DFT results

Hf₂Zr₂CN₃ [R3m] / PET-OMat-S (machine-learned potential) / bulk modulus K 236 GPa
MoFePtNi [P4mm] / PET-OMat-S (machine-learned potential) / bulk modulus K 220 GPa